Task: estimate the the RPA on formation and cohesion (on r2SCAN's orbitals) result for Zr3Se4 in Cmmm, No. 65 (remark: from hcp Zr).
Answer: formation energy from exact exchange plus RPA correlation (EXX+RPA) -1.46 eV atom⁻¹

Task: estimate the r²SCAN result for V2InC in P63/mmc, No. 194.
Answer: ρ_calc 7.17 g/cm3, signed distance to the hull of all other phases (positive above) -4 meV per atom, cohesion energy 5.28 eV atom⁻¹ and electronic density of states at the Fermi level N(E_F) 0.60 per eV per atom

Q: What does r2SCAN0 give for CuRhTe4 in P21/c, No. 14?
A: The atomic volume is 23.4 Å^3/atom.

Task: estimate the r²SCAN result for YZnSn2 in P4/nmm, No. 129.
Answer: elastic shear modulus 36 GPa and modulus of elasticity in tension 91 GPa